Calculated properties

calcium ruthenium arsenide (CaRu2As2) in I4/mmm / DFT (r2SCAN) (remark: without LO-TO splitting) / top optical phonon: 279 cm-1
K2Co(H2P2O7)2·2H2O in P-1 / r²SCAN+U (remark: without LO-TO splitting) / top optical phonon: 3419 cm-1
alpha-Mg3Bi2 in P-3m1 / r²SCAN+rVV10 (remark: without LO-TO splitting) / top optical phonon: 242 cm-1
neodymium sulfide (Nd3S4) in I-43d / DFT (r2SCAN) (remark: without LO-TO splitting) / top optical phonon: 286 cm-1
Sc2GeO5 in C2/c / DFT (r2SCAN) (remark: without LO-TO splitting) / top optical phonon: 855 cm-1
calcium tantalum oxide (Ca3Ta2O8) in C2/c / DFT (r2SCAN) (remark: without LO-TO splitting) / top optical phonon: 788 cm-1
NaBaSc(BO3)2 in R-3 / DFT (r2SCAN) (remark: without LO-TO splitting) / top optical phonon: 1258 cm-1
MgFe(SeO4)2 in I-4m2 / r²SCAN+U (remark: without LO-TO splitting) / top optical phonon: 905 cm-1